1. uranium nitride (U₂N₃) (P-3m1, trigonal): rVV10 density of states within about 0.2 eV of the Fermi level 0.914 states/eV per atom, spin polarisation near the Fermi level 96.57 %, largest spin moment on one atom 1.182 μB
2. GeTe (R-3m, rhombohedral): r2SCAN+rVV10 density of states within about 0.2 eV of the Fermi level 0.049 states/eV per atom